DFT results

Crystal; Symmetry; Method; Remark; Formation energy [eV/atom]; experiment
scandium indium gallium oxide ScIn2GaO6; #146; r²SCAN; doubtful: it includes the strain energy of another functional's geometry; -2.36; -
BaBiNiO4; Pnma; PBE+U; -; -1.78; -
CrAsO4; #63; SCAN; "not the ground state; doubtful: it includes the strain energy of another functional's geometry"; -1.87; CrAsO4 (phase not stated): formation enthalpy -1062.1 kJ/mol, or -1.8347 eV/atom (298.15 K)
ScY2InO6; R3; rSCAN; doubtful: it includes the strain energy of another functional's geometry; -3.39; -